crystal, theory, remark, result
cubic GaAs(110) deposited on tetragonal CuInS₂(110), r2SCAN+rVV10 with HSE06 band edges, -, valence band offset of GaAs with respect to CuInS₂ 0.59 eV
K(110) coating on 4H-type SiC(10−10), r2SCAN+rVV10, this method failed its lab check, separation work 1.13 J/m2; interfacial work of adhesion (bounded above by 2γ of the metal) 0.26 J/m2; θc 0 degrees
"Ca₀.₅Pb₀.₅HfO₃–KTa₀.₇₅Sb₀.₂₅O₃ heterointerface, (001) orientation, at the in-plane lattice constant of Ca₀.₅Pb₀.₅HfO₃", a dielectric-dependent hybrid + SOC, this method failed a lab check: barrier for electrons, conduction band offset of KTa₀.₇₅Sb₀.₂₅O₃ with respect to Ca₀.₅Pb₀.₅HfO₃ -1.406 eV
cubic InP(110)/tetragonal CuGaS₂(110), r2SCAN+rVV10, -, ideal work of separation (W_sep) 0.62 J/m2; shortest film–substrate distance 2.19 Å; interfacial dipole energy -0.19 eV
"GaAs₀.₉₃₇₅P₀.₀₆₂₅–Ge heterointerface, (110) orientation, at the in-plane lattice constant of GaAs", HSE06 + SOC, -, valence band offset of GaAs₀.₉₃₇₅P₀.₀₆₂₅ with respect to Ge -0.604 eV; calculated Eg(GaAs₀.₉₃₇₅P₀.₀₆₂₅) 1.349 eV; calculated Eg(Ge) 0.711 eV
cubic ErSb(100)/hexagonal MoS₂(0001), r2SCAN+rVV10, -, shortest film–substrate distance 3.16 Å; interfacial dipole energy -0.43 eV
K(110) coating on CaO(001), r2SCAN+rVV10, -, interfacial separation 3.75 Å
RuAl(110) on V-ended V2AlC(0001) (211 MAX structure), r2SCAN+rVV10, this method failed its lab check, separation work 5.27 J/m2; interfacial work of adhesion (bounded above by 2γ of the metal) 5.27 J/m2; θc 18 degrees